Computed values

bare monoclinic HfO2(001), surface Hf atom (bonded to 6 O, and to F of the adsorbate; 1.2 Å below the adsorbate-free surface's top heavy atom) beside intact adsorbed hexafluorobutadiene, coverage 0.95 per nm² | HSE06 ΔSCF on r²SCAN+rVV10 geometries (remark: its lab check passed, but had no case like this; the surface is metastable, as it has a lower form; at best metastable, as a reacted form is lower; a bond of the surface opens; less sure for a transition metal in a compound) | ΔBE(Hf 4f7/2) vs. the substrate peak 0.29 eV